Calculated properties

Calculations on an O atom (bonded to 1 In and 2 Ga at 1.84 to 2.21 Å) in a-InGaZnO (In:Ga:Zn = 3:2:1) (undefected host, quenched structure no. 6) with HSE06 on r2SCAN geometries (remark: such values missed their lab check; a learned potential made the glass) yield a ¹⁷O NMR quadrupolar coupling parameter C_Q of -5.30 MHz.
Calculations on the reaction NH3(g) + CH3* → NH2* + CH4(g) (exchange with a surface group; the molecule's H atom bonds to the surface group's C atom, and the rest of the molecule stays on the surface) at a surface Ga atom on otherwise clean In0.25Ga0.75N(10-10) surface (neighbouring N site occupied by H, cell area 1.39 nm²) with RPBE//r2SCAN+rVV10 (remark: not checked against measurements; one random arrangement of the alloy) yield an adsorption energy of the reactant before it reacts (negative values mean binding) of -0.94 eV, a reaction energy with both reactants and products at infinite separation of -0.36 eV, a ΔE_rxn from the separated reactants to the adsorbed products, prior to desorption of -0.20 eV and an E_des of the gaseous product of -0.16 eV.
Calculations on the band of the N-H stretch of hydrogen-bonded NH bonded to two Si (the higher in wavenumber of 2 such; one mode per cell) at the reacting site after the step N-H* + SiHCl3 → N-SiHCl2* + HCl on β-Si3N4(0001) with 6.0 NH2 and 6.0 NH per nm² (1.5 nm² cell) with DFT-PBEsol (remark: not checked against measurements; the product may have lower forms) yield an infrared band strength per cell for out-of-plane polarisation of 33 km/mol.
With RPBE on r2SCAN geometries, we obtain for vacancy-mediated Pd diffusion in tantalum monocarbide (TaC) (Fm-3m) (on the C sublattice, in a pair with one C vacancy) (remark: the same calculation in r2SCAN missed its lab check) a Q at fixed vacancy concentration of 2.93 eV.
With DFT-r2SCAN, we obtain for a Zn atom (neighbours O at 1.95, 1.96 and 1.99 Å; nearest metal Zn at 2.86 Å; 1.96 Å from the defect) at an O vacancy with one H 2.1 Å away (charge 0; as H on metal; the missing O was bonded to 4 Zn; the metals nearest to the vacant site are Zn at 1.9 Å, Zn at 2.0 Å, Zn at 2.1 Å, Zn at 2.4 Å and Zn at 2.7 Å) in amorphous In-Zn oxide (In:Zn = 1:5) (remark: not checked against measurements; a learned potential made the glass; it may ionize in a larger cell; the isotropic part lacks core polarization; this form is never the stable one in HSE06) an isotropic HFCC of ⁶⁷Zn of 160 MHz, a ⁶⁷Zn HFC tensor principal value of least magnitude of 153 MHz, a principal ⁶⁷Zn hyperfine coupling constant of intermediate magnitude of 154 MHz and a ⁶⁷Zn hyperfine principal value (largest in magnitude) of 172 MHz.
Calculations on HMe-amd adsorbed on Al-terminated NiAl(100) (HMe-amd: N,N'-dimethylacetamidine) with detailed balance with unit sticking on r2SCAN+rVV10//rev-vdW-DF2 (remark: the same calculation in rev-vdW-DF2 missed its lab check on binding energies) yield a log10 k_des (s⁻¹) at 200 °C of -16.0, a log10 k_des (s⁻¹) at 300 °C of -9.7 and a log10 k_des (s⁻¹) at 400 °C of -5.3.
With DFT-r2SCAN, we obtain for Si on Ga's site next to a vacancy of Ga in wurtzite GaN (P63mc) (charge -2, C1 symmetry, atom: the defect's Si, with 4 N as neighbours) (remark: the defect has a further local mode, which wasn't calculated) a largest eigenvalue of the on-site force-constant matrix (all other atoms held fixed) of 39.5 eV/Å², an on-site force constant along the intermediate principal axis (all other atoms fixed) of 27.8 eV/Å² and a self-force constant along the softest principal axis with the rest of the lattice frozen of 25.4 eV/Å².
With RPBE-D3//r2SCAN+rVV10, we obtain for WF6 adsorbed on a clean 4H-SiC (11-20) slab (coverage 0.93 per nm², reacted: split into WF4 (on C and Si) and 2 × F (on Si), 2 W-F bonds opened) (remark: the same calculation in r2SCAN+rVV10 missed its lab check; other products may be lower) a reaction energy for chemisorption from the gas, with reaction at the surface (negative = exothermic) of -3.82 eV.
Calculations on an isolated Al2O3(100) slab of 6 cation layers built from the θ phase (C2/m) (2×1, each face 1 × (O → 2 Cl) per 33 Å² cell, cell for indices 11.8 × 2.9 × 5.6 Å) with r2SCAN+rVV10 (remark: not checked against measurements) yield a (d_1,2 − d_bulk)/d_bulk for cation planes numbered from the surface (mean over both sides of the slab) of 2.1 %, a (d_2,3 − d_bulk)/d_bulk for cation planes numbered from the surface (mean over both sides of the slab) of -0.1 % and a (d_3,4 − d_bulk)/d_bulk for cation planes numbered from the surface (mean over both sides of the slab) of 0.0 %.
With RPBE//rev-vdW-DF2, we obtain for the dissociation of adsorbed Mo(N(CH3)2)4 into adsorbed Mo(N(CH3)2)3 and adsorbed N(CH3)2 on Mo(110) carrying 14.3 Al atoms per nm² (surface cell area 1.75 nm²) (remark: the path may rise further; only an estimate, as no saddle converged) a transition-state energy relative to the adsorbed reactant of 1.16 eV and a transition-state energy relative to the gas-phase reactant of 0.97 eV.
Calculations on an O dangling bond with a single Al back neighbor near the interface of an amorphous Al2O3 film on monolayer WSe2 (1.1 Å into the amorphous Al2O3 from interface 2, total charge 0, reaction: O-H → bare O + H on a nearby anion) with HSE06+D3(BJ) (remark: one path at one site in one model; not checked against measurements) yield an energy of the initial state relative to the neutral passivated site alone of 0.16 eV, an energy of the transition state relative to the neutral passivated site alone of 1.17 eV and an energy of the final state relative to the neutral passivated site alone of 1.02 eV.
Calculations on an O atom (bonded to 1 Ga and 2 Zn; 3.22 Å from the defect) at interstitial H (charge +1; as a hydroxyl; nearest metals Ga at 2.5 Å, Zn at 2.6 Å, In at 3.0 Å, Zn at 3.0 Å and Zn at 3.1 Å) in a-InGaZnO (In:Ga:Zn = 1:3:6) with LAK on r2SCAN geometries (remark: such values missed their lab check; a learned potential made the glass) yield a ¹⁷O NMR quadrupolar coupling parameter C_Q of -2.92 MHz.
Calculations on a Pca2_1 Hf0.5Zr0.5O2 (100) slab in vacuum (6 cation layers) (c-axis polar, Hf and Zr planes alternating, (1×2) cell, no adsorbates, 2 Lu substituted for Hf and 1 O vacancy in each 51 Å² cell, dopants in the cation layer just below the surface at the face of lower vacuum level before doping) with one-shot HSE06 on r2SCAN+rVV10 orbitals and geometries (remark: not checked against measurements; the doped film is only metastable; the k-mesh can miss a band edge; 4f levels left out) yield a vacuum level minus VBM at the face whose vacuum level was higher before doping of 8.36 eV, an IP (face with the lower vacuum level prior to doping) of 8.69 eV, a χ, face with the higher vacuum level pre-doping of 3.67 eV, an electron affinity on the side that had the lower vacuum level in the undoped film of 4.00 eV and a calculated VBM–CBM gap (counting any surface states) of 4.69 eV.
Calculations on F substituting for O complexed with La substituting for Hf (FO–LaHf) in hafnia (HfO2) (Pca21) (charge +1, spin 1/2, on the O site with 3 Hf at a mean 2.10 Å, about C1 symmetry, nucleus: Hf with 7 O at 2.02 to 2.26 Å, 2.1 Å from the atom with the most spin) with PBEsol on HSE06 geometries (remark: a lower, rearranged state exists; the electron may be partly the host's own; the isotropic part lacks core polarization) yield a ¹⁷⁷Hf Fermi contact hyperfine interaction of -17.2 MHz and a ¹⁷⁷Hf anisotropic hyperfine parameter b (A∥ = a + 2b) of -0.70 MHz.
With DD-PBE0 on HSE06 geometries, we obtain for Zn substituting for Hf (ZnHf) in HZO (HfZrO4) (Pc) (polar orthorhombic phase, Hf and Zr in alternate (001) planes, charge -1, spin 1/2, about C1 symmetry, nucleus: Hf with 7 O at 2.03 to 2.27 Å, 4.69 Å from the atom with the most spin) (remark: this charge is never the stable one) an integrated spin magnetization in the atom's Voronoi volume of 0.001 electrons.
With DFT-HSE06, we obtain for Be substituting for Ga complexed with Sn substituting for Ga (BeGa–SnGa) in monoclinic gallium(III) oxide (charge +1, spin 1/2, on the Ga site with 4 O at a mean 1.84 Å and the Ga site with 6 O at a mean 2.00 Å, about Cs symmetry, nucleus: Ga with 4 O at 1.83 to 1.88 Å, 4.39 Å from the atom with the most spin) (remark: the isotropic part lacks core polarization) a gallium-69 hyperfine parameter along the principal axis of weakest coupling of -2.09 MHz, an intermediate-magnitude principal value of the ⁶⁹Ga hyperfine tensor of -2.57 MHz and a largest-magnitude principal value of the ⁶⁹Ga hyperfine tensor of -2.80 MHz.